Q: What does SevenNet-0 (machine-learned potential) give for the neutral point defect $\mathrm{Si_{Ge}}$ in SiGe (P$\bar{3}$m1, trigonal) (Si-rich limit, 36-atom supercell)?
A: The defect formation enthalpy ΔH$_f$ is 0.00 eV.

Task: estimate the rVV10 result for a neutral Si-on-C antisite (site 2 of 8) in HfSi7C8 (Pm) (32-atom cell, from the pure elements) (remark: doubtful: it includes the strain energy of another functional's geometry).
Answer: defect formation enthalpy ΔH$_f$ 4.42 eV

Q: What does revTPSS give for a neutral O vacancy in CaSbAsO6 (P312) (27-atom cell, from the pure elements) (remark: doubtful: it includes the strain energy of another functional's geometry)?
A: The defect formation enthalpy ΔH$_f$ is 3.47 eV.

Task: estimate the MACE-MPA-0 (machine-learned potential) result for the neutral point defect $\mathrm{Bi_{S}}$ in BiCuSCl$_2$ (Cmcm, orthorhombic) (vs. pure elements, 30 atoms/cell) (remark: doubtful: it includes the strain energy of another functional's geometry).
Answer: defect formation enthalpy ΔH$_f$ 2.33 eV

Q: What does PBE give for a neutral Sn vacancy in PbSnSTe (R3m) (28-atom cell, from the pure elements)?
A: The defect formation enthalpy ΔH$_f$ is 1.37 eV.

Task: estimate the PET-OMat-S+D3(BJ) (machine-learned potential) result for a neutral Cd-on-Te antisite in Cd2SeTe (P3m1) (under +1.5% of biaxial strain in the (0001) plane, 36-atom cell, from the pure elements).
Answer: defect formation enthalpy ΔH$_f$ 2.85 eV

Q: What does MACE-MPA-0 (machine-learned potential) give for the neutral point defect $\mathrm{v_{W}}$ (site 1 of 2) in MoW$_3$Se$_8$ (P$\bar{6}$m2, hexagonal) (vs. pure elements, 36 atoms/cell) (remark: doubtful: it includes the strain energy of another functional's geometry)?
A: The defect formation enthalpy ΔH$_f$ is 2.84 eV.

Task: estimate the PET-OMat-S (machine-learned potential) result for the neutral point defect $\mathrm{Hg_{S}}$ in HgCdS$_2$ (P$\bar{4}$m2, tetragonal) (vs. pure elements, 32 atoms/cell).
Answer: defect formation enthalpy ΔH$_f$ 2.19 eV

Task: estimate the PET-MAD-S 1.6+D3(BJ) (machine-learned potential) result for a neutral Te vacancy (next to 1 Bi and 5 Sb) in BiSb3Se2Te4 (P1) (30-atom cell, from the pure elements).
Answer: defect formation enthalpy ΔH$_f$ 1.61 eV

Task: estimate the PBEsol result for the neutral point defect $\mathrm{Se_{S}}$ (site 2 of 2) in In$_2$Li$_2$SeS$_3$ (C2, monoclinic) (vs. pure elements, 48 atoms/cell).
Answer: defect formation enthalpy ΔH$_f$ 0.25 eV

Task: estimate the revPBE+D3(BJ) result for the neutral point defect $\mathrm{C_{i}}$ in gold (I4/mmm, tetragonal) (in-plane strain: +1.6% biaxial, plane: (001), cell size: 27 atoms, μ$_i$ = μ$_i$(pure element)) (remark: doubtful: it includes the strain energy of another functional's geometry).
Answer: defect formation enthalpy ΔH$_f$ 4.67 eV

Q: What does PBE+D3 give for the neutral point defect $\mathrm{Ga_{Al}}$ in AlGaN$_2$ (C222, orthorhombic) (biaxially strained by -1.5% in the (110) plane ({100} in cubic notation), cell of 32 atoms, elemental reference states) (remark: doubtful: it includes the strain energy of another functional's geometry)?
A: The defect formation enthalpy ΔH$_f$ is 1.98 eV.